DFT results

With r2SCAN, we obtain for rhombohedral BeMg3Si2O8 (R3) a mass per unit volume of 2.80 g/cm3, a formation energy with respect to competing phases of 38 meV atom⁻¹ and an energy of cohesion of 5.94 eV per atom.

With r2SCAN, we obtain for orthorhombic VNbO5 (Pnma) a mass per unit volume of 3.22 g/cm3, a formation energy with respect to competing phases of -36 meV atom⁻¹ and an energy of cohesion of 6.33 eV per atom.

Calculations on Mg3BiN (P63/mmc) with r2SCAN yield a mass per unit volume of 5.66 g/cm3, a formation energy with respect to competing phases of -16 meV atom⁻¹ and an energy of cohesion of 3.08 eV per atom.

Calculations on hexagonal Zn6La2Ge3 (P-62m) with r2SCAN yield a mass per unit volume of 6.99 g/cm3, an energy of cohesion of 3.09 eV per atom and a density of states at the Fermi energy of 0.098 per eV per atom.

Calculations on tetragonal NiMg30SrO32 (P4/mmm) with r2SCAN+U yield a mass per unit volume of 3.76 g/cm3 and a formation energy with respect to competing phases of 43 meV atom⁻¹.

Calculations on trigonal Mg2SrAs2 (P-3m1) with r2SCAN+rVV10 yield a mass per unit volume of 3.83 g/cm3, a formation energy with respect to competing phases of -130 meV atom⁻¹ and an energy of cohesion of 3.50 eV per atom.

Calculations on Pt3Ge2Te (Pnma) with r2SCAN+rVV10 yield a mass per unit volume of 12.63 g/cm3, a formation energy with respect to competing phases of 129 meV atom⁻¹ and an energy of cohesion of 5.13 eV per atom.

Calculations on orthorhombic Au3AgRb3 (Imm2) with r2SCAN+rVV10 yield a mass per unit volume of 7.47 g/cm3, a formation energy with respect to competing phases of 84 meV atom⁻¹, an energy of cohesion of 2.57 eV per atom and a density of states at the Fermi energy of 0.18 per eV per atom.

Calculations on triclinic hafnium diphosphate (HfP2O7) (P-1) with r2SCAN yield a mass per unit volume of 4.14 g/cm3, a formation energy with respect to competing phases of 7 meV atom⁻¹ and an energy of cohesion of 6.18 eV per atom. When HfP2O7 (Pa-3) is measured, the density is 4.278 g/cm³ (X-ray).

Calculations on GeAs3 (R-3m) with r2SCAN yield a mass per unit volume of 5.04 g/cm3, a formation energy with respect to competing phases of 44 meV atom⁻¹ and a density of states at the Fermi energy of 0.11 per eV per atom.

Calculations on tetragonal Sn2AuLi2 (I41/amd) with r2SCAN yield a mass per unit volume of 6.96 g/cm3, a formation energy with respect to competing phases of 182 meV atom⁻¹, an energy of cohesion of 2.91 eV per atom and a density of states at the Fermi energy of 0.35 per eV per atom.

Calculations on tetragonal VMgO2 (I41/amd) with r2SCAN+U yield a mass per unit volume of 4.58 g/cm3 and a formation energy with respect to competing phases of 9 meV atom⁻¹.

With r2SCAN+U, we obtain for tetragonal RhMnO4 (P-421m) a mass per unit volume of 6.25 g/cm3 and a density of states at the Fermi energy of 0.069 per eV per atom.

With r2SCAN, we obtain for tetragonal NiLaPO (P4/nmm) a mass per unit volume of 6.13 g/cm3, a formation energy with respect to competing phases of -40 meV atom⁻¹, an energy of cohesion of 5.83 eV per atom and a density of states at the Fermi energy of 0.33 per eV per atom.

With r2SCAN+U, we obtain for FeS2O6 (P-1) a mass per unit volume of 2.76 g/cm3 and a formation energy with respect to competing phases of 71 meV atom⁻¹.

Calculations on chalcopyrite CuBSe2 with r2SCAN yield a mass per unit volume of 5.71 g/cm3, a formation energy with respect to competing phases of 42 meV atom⁻¹ and an energy of cohesion of 3.97 eV per atom.

With PBEsol, we obtain for tetragonal ZrLiSe2 (I41/amd) a mass per unit volume of 5.54 g/cm3, a formation energy with respect to competing phases of 67 meV atom⁻¹ and a density of states at the Fermi energy of 0.34 per eV per atom.

With r2SCAN+D4, we obtain for tetragonal NbSiTe (P4/nmm) a mass per unit volume of 6.50 g/cm3, a formation energy with respect to competing phases of 29 meV atom⁻¹ and a density of states at the Fermi energy of 0.43 per eV per atom.

Calculations on cubic In5AuS8 (F-43m) with r2SCAN yield a mass per unit volume of 5.33 g/cm3, a formation energy with respect to competing phases of 22 meV atom⁻¹ and an energy of cohesion of 3.47 eV per atom.

With PBEsol, we obtain for monoclinic IrFeSb5Te (C2/m) a mass per unit volume of 8.52 g/cm3, a formation energy with respect to competing phases of 7 meV atom⁻¹ and a density of states at the Fermi energy of 0.00 per eV per atom.

Calculations on antiperovskite HgMn3N with r2SCAN yield a mass per unit volume of 9.14 g/cm3, an energy of cohesion of 3.32 eV per atom and a density of states at the Fermi energy of 0.521 per eV per atom.

With r2SCAN+U, we obtain for tetragonal CrBa3O5 (P4/ncc) a mass per unit volume of 5.77 g/cm3 and a formation energy with respect to competing phases of -10 meV atom⁻¹.

With r2SCAN+rVV10, we obtain for orthorhombic thallous tetrafluoroborate (TlBF4) (Pnma) a mass per unit volume of 5.47 g/cm3, a formation energy with respect to competing phases of -154 meV atom⁻¹ and an energy of cohesion of 4.88 eV per atom.

Calculations on hexagonal GaZn5 (P-62m) with PBEsol yield a mass per unit volume of 7.42 g/cm3, a formation energy with respect to competing phases of 40 meV atom⁻¹ and a density of states at the Fermi energy of 0.29 per eV per atom.